[r2SCAN+rVV10] TaSe2 in C2/m: hyperbolic window width = 0.00 eV, mean imaginary part of the interband dielectric function from 800 to 2500 nm = 16
[r2SCAN] Y2Pt4GeSi3 in P-4m2: hyperbolic window width = 0.00 eV, mean imaginary part of the interband dielectric function from 800 to 2500 nm = 25
[r2SCAN] ε-TiH2: hyperbolic window width = 0.00 eV, mean imaginary part of the interband dielectric function from 800 to 2500 nm = 35
[r2SCAN] Sr2RhPdIn4 in Amm2: hyperbolic window width = 0.00 eV, mean imaginary part of the interband dielectric function from 800 to 2500 nm = 29
[r2SCAN] Y4Pd3Sn in Pmm2: hyperbolic window width = 0.00 eV, mean imaginary part of the interband dielectric function from 800 to 2500 nm = 29
[r2SCAN] Sc4S3 in Cmmm: hyperbolic window width = 0.00 eV, mean imaginary part of the interband dielectric function from 800 to 2500 nm = 32
[r2SCAN+rVV10] Y5TeSe4 in C2/m: hyperbolic window width = 0.00 eV, mean imaginary part of the interband dielectric function from 800 to 2500 nm = 18
[r2SCAN] Ca3Si2N2 in P21/m: hyperbolic window width = 1.02 eV, mean imaginary part of the interband dielectric function from 800 to 2500 nm = 1.7
[r2SCAN] Ca2AgGa in Amm2: hyperbolic window width = 0.00 eV, mean imaginary part of the interband dielectric function from 800 to 2500 nm = 26
[r2SCAN] Sc3RuZn8 in R3m: hyperbolic window width = 0.00 eV, mean imaginary part of the interband dielectric function from 800 to 2500 nm = 43
[r2SCAN] Sc3Zn2Al in P4/mmm: hyperbolic window width = 0.00 eV, mean imaginary part of the interband dielectric function from 800 to 2500 nm = 15
[r2SCAN] MgInAl in C2/m: hyperbolic window width = 0.00 eV, mean imaginary part of the interband dielectric function from 800 to 2500 nm = 67